Computed values

r²SCAN+U+rVV10 gives CrOF2 in C2/c a D_calc of 4.00 g cm⁻³, an E_compound − E_competing phases of 132 meV/atom and an electronic DOS g(EF) of 0.10 per eV per atom.
r²SCAN+U predicts that CaMnO3 in R-3 has a D_calc of 4.12 g cm⁻³ and an E_compound − E_competing phases of 52 meV/atom.
r²SCAN predicts that Cs2HgI4 (caesium tetraiodomercurate) in P2_1/m has a D_calc of 4.58 g cm⁻³, an E_compound − E_competing phases of -7 meV/atom and an atomization energy per atom of 2.19 eV/atom.
r²SCAN+U+rVV10 predicts that TlCrCl3 in C2/c has a D_calc of 4.80 g cm⁻³ and an E_compound − E_competing phases of -11 meV/atom.
r²SCAN+rVV10 gives CaEu2WO6 in R-3 a D_calc of 7.65 g cm⁻³, an E_compound − E_competing phases of 22 meV/atom and an atomization energy per atom of 6.34 eV/atom.
r²SCAN predicts that Mg2NbB6 in P6/mmm (no spin) has a D_calc of 4.03 g cm⁻³, an atomization energy per atom of 5.63 eV/atom and an electronic DOS g(EF) of 0.20 per eV per atom.
r²SCAN predicts that antiperovskite rubidium auride oxide in Pm-3m has a D_calc of 4.67 g cm⁻³, an E_compound − E_competing phases of 12 meV/atom and an atomization energy per atom of 2.45 eV/atom.
r²SCAN gives Li8Fe3N6 in Ibam a D_calc of 3.15 g cm⁻³, an E_compound − E_competing phases of 30 meV/atom and an atomization energy per atom of 3.76 eV/atom.
r²SCAN+U predicts that NiFeO(AsO4) in C2/m has a D_calc of 4.41 g cm⁻³ and an E_compound − E_competing phases of 4 meV/atom.
r²SCAN predicts that RbCoCrF6 in F-43m has a D_calc of 4.09 g cm⁻³, an E_compound − E_competing phases of 40 meV/atom and an atomization energy per atom of 4.39 eV/atom.
r²SCAN predicts that Na2Li5Cu2Cl11 in P-1 has a D_calc of 2.40 g cm⁻³ and an atomization energy per atom of 3.24 eV/atom.
r²SCAN predicts that Tl3Ge2F11 in Immm has a D_calc of 5.16 g cm⁻³, an E_compound − E_competing phases of 19 meV/atom and an atomization energy per atom of 3.94 eV/atom.